Calculated properties

| formula | space group | system | theory | isotropic ¹⁴N hfcc [MHz] | ¹⁴N dipolar HFCC A_dip (A∥ = A_iso + 2A_dip) [MHz] | quadrupolar coupling constant CQ for nitrogen-14 [MHz] | atomic spin population (Voronoi partitioning) [electrons] |
|---|---|---|---|---|---|---|---|
| beta-Si3N4 | P6_3/m, hexagonal | Au_Si, charge +1, spin 1, about C1 symmetry, nucleus: N with 2 Si at 1.74 to 1.75 Å and 1 Au at 2.04 Å, 2.98 Å from the atom with the most spin | DD-PBE0 on HSE06 geometries | 5.34 | 4.11 | 4.89 | 0.142 |